Calculated properties

SrZrSi2O7 (space group P2_1/c, #14)
functional: r2SCAN+rVV10
ΔHf: -3.4 eV/atom

CdGa5O8 (space group F-43m)
functional: r2SCAN, for the best-conducting or the mean polarisation
photon energy at which the imaginary part of the interband dielectric function reaches 1 (highest-conductivity polarization or polarization average): 1.04 eV
ħω_p of the lowest plasmon (most conductive polarisation or polarisation average): 1.04 eV

orthorhombic magnesium germanium nitride (space group Pna2_1, #33)
functional: HSE06
lattice thermal conductivity along the most conductive direction at room temperature from the Boltzmann transport equation with HSE06: 69.51 W/(m K)

Ni3InN (space group Pm-3m, #221)
functional: r2SCAN
ΔHf: -0.1 eV/atom